Li2PbIn [I4/mmm, No. 139] by PET-MAD-S 1.6 (machine-learned potential) -> S-wave velocity of the polycrystalline material 1.486 km s⁻¹, Θ_D (elastic) 180.1 K
Pb2HfTiO6 [Fm-3m, No. 225], under uniaxial strain of -1.2% in the [110] direction by r2SCAN meta-GGA -> volume 13.0 Å³/atom
Sr3HfTiO7 [I4mm] by MACE-MPA-0 (machine-learned potential) -> formation energy -3.32 eV per atom
Ru7B3 [P63mc, No. 186], biaxially strained by +1% in the (10-10) plane by DFT (PBEsol) -> density of states N(E) averaged over approximately E_F ± 0.4 eV 0.879 states/eV per atom, elastic strain energy 3.354 meV atom⁻¹, half-trace of the in-plane stress tensor (compression negative) 4.873 GPa